[HSE06 ΔSCF on r2SCAN geometries] β-gallia in C2/m, defect pair of calcium incorporated on the gallium sublattice and a native gallium interstitial, charge 0, on the Ga site with 6 O at 1.94 to 2.07 Å, atom: O with 2 Ga at 1.79 to 1.86 Å and 1 Ca at 2.17 Å, 2.2 Å from the defect (remark: such values missed their lab check): O 1s core-level shift relative to the same site in the perfect crystal = -0.95 eV, O 1s core-level binding energy shift relative to the average over O sites in the perfect crystal = -1.18 eV
[HISS] a P vacancy with added H near the interface of Al2O3 on In-terminated InP(001), 2.0 Å into the InP from interface 1, the upper cation-terminated (001) face of InP against Al2O3 (remark: one site in one model; a metastable level in HSE06; the passivant doesn't stay bonded at the defect; includes a wider rearrangement of the stack; its depth differs with its charge; the same calculation in HSE06 missed its lab check): thermodynamic charge transition level ε(+2/+1) referenced to the InP valence band maximum = 1.55 eV
[r2SCAN] amorphous In-Ga oxide (In:Ga = 1:2), O atom (bonded to 1 In and 2 Ga; 2.75 Å from the defect) at interstitial H (charge -1; as a hydroxyl; nearest metals Ga at 2.5 Å, Ga at 2.6 Å, In at 2.9 Å, In at 3.1 Å and Ga at 3.3 Å) (remark: such values missed their lab check; a learned potential made the glass; it may ionize in a larger cell; metals trap two of the electrons, and in HSE06 such forms are almost never as stable as charge +1): ¹⁷O quadrupolar coupling constant C_Q = 5.60 MHz, quadrupolar asymmetry = 0.69
[r2SCAN+rVV10//rev-vdW-DF2] CH2CHCH* → CH2CCH* + H* on Al/Rh-terminated RhAl(110) with 5.9 preadsorbed Al(CH3) per nm², lateral cell area: 1.01 nm² (remark: not checked against measurements; the layer rearranges into a higher form than its reference, and a lower one may exist; an adsorbed state may be short-lived): ΔE_rxn (species adsorbed separately) = 0.18 eV